Simulation summary

gaseous SnF4(SMe2), name: (dimethyl sulfide)tetrafluorotin / G0W0@ωB97X-D3(BJ)//ωB97X-D3(BJ) (remark: not checked against measurements) / binding energy of occupied level 14, counted from the highest, with levels of like energy grouped: 18.4 eV / binding energy of occupied level 15, counted from the highest, with levels of like energy grouped: 21.4 eV / binding energy of occupied level 16, counted from the highest, with levels of like energy grouped: 24.3 eV / binding energy of occupied level 17, counted from the highest, with levels of like energy grouped: 26.8 eV / binding energy of occupied level 18, counted from the highest, with levels of like energy grouped: 35.4 eV / binding energy of occupied level 19, counted from the highest, with levels of like energy grouped: 36.0 eV